Simulation summary

We ran Stillinger-Weber (force field) on ordered HgS0.8Te0.2 (No. 119) (remark: without LO-TO splitting) and found that its highest optical phonon frequency at Γ is 345 cm⁻¹.

We ran PET-MAD-S 1.6 (machine-learned potential) on AlAg (No. 187) (remark: without LO-TO splitting) and found that its highest optical phonon frequency at Γ is 236 cm⁻¹.